Simulation summary

TiS (titanium(II) sulfide) in P63/mmc, no. 194
functional: DFT (r2SCAN)
mean density of states in a window of roughly ±0.2 eV centred on E_F: 0.630 states/eV per atom

In2Au in P4/nmm, no. 129, (100) face, 8.9 Å thick layer
functional: DFT-PBEsol
mean density of states in a window of roughly ±0.2 eV centred on E_F: 0.432 states/eV per atom

MnP-type PdSi in Pnma, (001) surface, 9.1 Å film
functional: DFT-PBE
mean density of states in a window of roughly ±0.2 eV centred on E_F: 0.456 states/eV per atom

PdPtGe2 in Pmc21, no. 26, (010) face, 18.5 Å thick layer
functional: AM05
mean density of states in a window of roughly ±0.2 eV centred on E_F: 0.433 states/eV per atom

SnGe2 in P-3m1, no. 164, (10-11) face, 10.5 Å slab, dangling bonds saturated with H
functional: DFT-PBE
mean density of states in a window of roughly ±0.2 eV centred on E_F: 0.041 states/eV per atom

C49 zirconium disilicide, (001) face, 9.2 Å thick layer
functional: DFT-PBE
mean density of states in a window of roughly ±0.2 eV centred on E_F: 0.383 states/eV per atom

Mo2W in Fmmm, no. 69, (100) face, 7.8 Å thick layer
functional: DFT (r2SCAN)
mean density of states in a window of roughly ±0.2 eV centred on E_F: 0.886 states/eV per atom

NiSi (nickel monosilicide), (001) thin film, thickness ≈ 14 Å, Pt substituted for the outermost Ni
functional: DFT (LDA)
mean density of states in a window of roughly ±0.2 eV centred on E_F: 0.333 states/eV per atom

Pt (platinum) in Fm-3m, no. 225, (001) face, 7.8 Å thick layer
functional: DFT-PBEsol
mean density of states in a window of roughly ±0.2 eV centred on E_F: 1.744 states/eV per atom

rock-salt titanium mononitride, (110) face, 7.4 Å thick layer
functional: DFT (LDA)
mean density of states in a window of roughly ±0.2 eV centred on E_F: 0.510 states/eV per atom

1T-titanium diselenide in P-3m1, no. 164, two-dimensional structure, thickness 1 layer
functional: PBE+D3(BJ)
mean density of states in a window of roughly ±0.2 eV centred on E_F: 0.303 states/eV per atom

La2TeI2 in R-3m
functional: LDA (VWN)
mean density of states in a window of roughly ±0.2 eV centred on E_F: 0.514 states/eV per atom

vulcanite copper(II) telluride, two-dimensional structure, thickness 1 layer
functional: rev-vdW-DF2
mean density of states in a window of roughly ±0.2 eV centred on E_F: 0.339 states/eV per atom

SbScSeTe2 in R3m, no. 160
functional: DFT (LDA)
remark: doubtful
mean density of states in a window of roughly ±0.2 eV centred on E_F: 0.020 states/eV per atom

ordered Ta0.5Nb0.5N in Imm2, no. 44
functional: DFT-PBEsol
mean density of states in a window of roughly ±0.2 eV centred on E_F: 0.072 states/eV per atom
shear modulus (VRH average): 244.2 GPa
polycrystalline Young's modulus (Hill): 594.9 GPa

Pd2LaSb2 in P4/nmm, no. 129, (100) face, 4.7 Å thick layer
functional: DFT-PBE
remark: doubtful: the average over energy may be far from the value at the Fermi level itself, and can even change the other way
mean density of states in a window of roughly ±0.2 eV centred on E_F: 0.534 states/eV per atom